r2SCAN meta-GGA run on rhombohedral ZnAl intermetallic (#166) finished: heat of formation = 0.0 eV/atom
r2SCAN meta-GGA run on trigonal Mg2Pt3Zn intermetallic (#164) finished: heat of formation = -0.8 eV/atom
r2SCAN+rVV10 run on rhombohedral potassium promethium indium iodide KPmIn2I6 (#146) finished: heat of formation = -1.2 eV/atom
r2SCAN meta-GGA run on tetragonal YMg7 intermetallic (#139) finished: heat of formation = 0.0 eV/atom
r2SCAN meta-GGA run on orthorhombic barium magnesium aluminum silicide Ba2MgAlSi2 (#72) finished: heat of formation = -0.4 eV/atom
r2SCAN meta-GGA run on Pt2AsTe (P-6m2) finished: heat of formation = -0.2 eV/atom
r2SCAN meta-GGA run on tetragonal potassium technetium hydride K3TcH8 (#121) finished: heat of formation = -0.3 eV/atom
r2SCAN+rVV10 run on KPdPSe4 (I4/mcm) finished: heat of formation = -0.6 eV/atom